Computed values

We ran DFT (r2SCAN) on tetragonal InSr4Zn (P4/mmm) and found that its lattice parameter a is 4.011 Å and its c lattice constant is 14.57 Å.
When tetragonal As2LaU (P4/mmm) is calculated with hybrid DFT (HSE06) (remark: doubtful: it includes the strain energy of another functional's geometry), the formation enthalpy is -1.56 eV per atom.
When hexagonal Mg2RhSi (P63/mmc) is calculated with MACE-MPA-0 (machine-learned potential), the frequency of the lowest Γ-point optical mode (negative values denote imaginary frequencies) is 107.8 1/cm.
We ran AK13 on tetragonal Ga2Se2Te (I41md) and found that its calculated max. energy gap near E_F is 2.625 eV and its calculated energy gap between occupied and unoccupied states is 2.625 eV.
When a Zn_Pt center in L12 Pt3Sn (1 in 24) is calculated with DFT (LDA), the electronic density of states near the Fermi level (within about 0.4 eV) is 0.331 states/eV per atom.
When orthorhombic AlAsGa2P2 (C2221) is calculated with DFT-PBEsol, the crystal density is 3.995 g/cm^3, the average nearest-neighbor distance is 2.376 Å, the lattice parameter a is 5.520 Å, the unit-cell parameter b is 16.55 Å, the c lattice constant is 5.519 Å and the average distance between P and its 4 nearest neighbours is 2.367 Å.
We ran vdW-DF-C09 on CuZn2P2O8 (P-1) and found that its maximum spin magnetic moment on a single atom is 0.573 μB.
When a V_Ir^{0} center (next to 2 Fe, 8 Ir and 2 Pt) in tetragonal FeIr6Pt (P4/mmm) (32-atom cell) is calculated with TM (remark: doubtful), the net spin magnetic moment per cell is 9.957 μB.